Formula  Space group  Theory  ΔE$_f$ [eV/atom]
AgTe$_3$  Im$\bar{3}$m  r2SCAN  -0.01